Calculated properties

formula	symmetry	functional	net magnetic moment μ [μ_B/atom]
In8PdCe2	P4/mmm, No. 123	r²SCAN	0.18